DFT results

GaF3(01-12) slab with one more GaF3 unit, reaction Ga* + 3 F* + HCOOH(g) → GaF2(HCOO)(g) + HF(g) at the added Ga atom (originally bonded to 6 F), cell area 2.01 nm² by HSE06-D3(BJ)//r2SCAN+rVV10 (remark: r2SCAN+rVV10 missed its lab check on which materials etch) => overall energy of reaction per atom etched 2.05 eV
reaction Ru(C6H6)(chd)* → Ru(C6H6)* + chd* on Ru(10-15) precovered with 11.8 H per nm², 1.69 nm² cell, chd: 1,3-cyclohexadiene by rev-vdW-DF2 (remark: this method missed its lab check on clean surfaces' barriers; an adsorbate's ring lies on the surface, and has nearly left its metal; DFT didn't follow the whole path) => energy barrier for the surface reaction from the adsorbed initial state 0.43 eV
IrO2 (P42/mnm, #136), gold diffusing by the vacancy mechanism, substitutional on the Ir site, paired with an Ir vacancy, chemical potentials limited by the elemental phases or spontaneous vacancy formation, competing compounds neglected by DFT (r2SCAN) (remark: this method missed its lab check; a structure wasn't relaxed in its final electronic state; diffusion in real samples may be far faster) => Q with thermal equilibrium vacancies (Ir-rich limit) 8.34 eV, Q with thermal equilibrium vacancies (O-rich limit) 5.48 eV
interstitial N at the coincidence interface of tetragonal MoSi2(110) with TiN(001), one impurity atom per 1.06 nm², near-coincidence match of 6:12 surface cells, in-plane rotation 1.7°, misfit accommodated by straining TiN 2.7% and -3.8% by DFT (r2SCAN) (remark: this method missed its lab check; an idealized interface, with no sites tried inside the TiN) => change in ideal work of separation per segregant atom, Rice-Wang thermodynamic model, segregant on the TiN fracture surface (negative if embrittling) 1.97 eV, change in Griffith work of interfacial separation due to the solute, per unit area, solute on the TiN free surface after cleavage 0.30 J m-2
InGaZnO4 quenched into the amorphous state at 3 K ps⁻¹, metal with a share of the trapped electrons at interstitial H (charge -1; with two electrons trapped on metals) by HSE06 ΔSCF on r2SCAN geometries (remark: not checked against measurements; a learned potential made the glass; some sites may ionize in a larger cell; most sites include a lasting rearrangement of the glass; most sites are probably less stable than at charge +1) => Ga 2p binding energy shift scatter (1σ, 11 sites where the selected atom is Ga) 0.31 eV, Zn 2p binding energy shift scatter (1σ, 6 sites where the selected atom is Zn) 0.15 eV
Ta (Im-3m), free-standing 2.04 nm diameter [100] nanowire, 60 atoms per repeat by RPBE on rescaled r2SCAN geometries => density of states at the Fermi level 1.27 states/(eV atom)
V_O plus 2 N replacing 2 neighboring O, near the a-Al2O3/a-InGa3Zn2O8 heterointerface, 0.3 Å from interface 1 on the amorphous InGa3Zn2O8 side by DFT (r2SCAN) (remark: one site in one model; a metastable level in HSE06; involves a charge at which two N have bonded as N2 or its anion; includes a wider rearrangement of the stack; the same calculation in HSE06 missed its lab check) => defect level (+5/+4) above E_V of a-InGa3Zn2O8 1.36 eV
an O vacancy with Mg in place of Hf beside it near the interface of monoclinic HfO2(001) on amorphous SiO2, 0.2 Å into the monoclinic HfO2 from interface 1 by DFT (r2SCAN) (remark: one site in one model; shallow levels aren't counted; the defect moves or rebonds away from this site; a nearby site is lower; a lower state of another sort isn't counted) => equilibrium defect charge state for E_F at the monoclinic HfO2 VBM 2 e, thermodynamically stable charge q with E_F at E_C of monoclinic HfO2 -2 e